DFT-PBEsol run on W (bcc) Σ57[1-10](445) STGB (remark: the same calculation in r2SCAN missed its lab check) finished: grain boundary energy = 2.578 J/m²